Simulation summary

r²SCAN+rVV10 gives a wurtzite-phase Al₀.₆₇Sc₀.₃₃N(0001) layer between two platinum (111) contacts held at the same potential (8 cation planes thick, ordered alloy with zigzag chains of the rarer cation, fcc Pt strained to fit the film, abrupt single-domain model, polarized from bottom to top, with one added N atom in the layer of cation plane 3 from the bottom, one per 55 Å², neutral cell, planes counted from the interface that the polarization points away from) (remark: not checked against measurements) a layer-resolved density of states at EF for cation layer 1 of 0.023 per eV per cation, a layer-resolved density of states at EF for cation layer 2 of 0.046 per eV per cation, a layer-resolved density of states at EF for cation layer 3 of 0.049 per eV per cation, a layer-resolved density of states at EF for cation layer 4 of 0.030 per eV per cation, a layer-resolved density of states at EF for cation layer 5 of 0.0017 per eV per cation and a layer-resolved density of states at EF for cation layer 6 of 0.0017 per eV per cation.
r²SCAN+rVV10 gives a shorted PbZr₀.₅Ti₀.₅O₃-based FeCAP (P4mm phase, (001) orientation) with Ni(001) electrodes (16 cation planes thick, ending in (Zr,Ti)O2 below and PbO above, ordered alloy, fcc Ni strained to fit the film, single domain, polarized toward the top interface, planes counted from the interface that the polarization points away from) (remark: not checked against measurements) a layer-resolved density of states at EF for cation layer 1 of 0.028 per eV per cation, a layer-resolved density of states at EF for cation layer 2 of 0.0047 per eV per cation, a layer-resolved density of states at EF for cation layer 3 of 0.0011 per eV per cation, a layer-resolved density of states at EF for cation layer 4 of 0.00012 per eV per cation, a layer-resolved density of states at EF for cation layer 5 of 3.5e-05 per eV per cation and a layer-resolved density of states at EF for cation layer 6 of 4.6e-06 per eV per cation.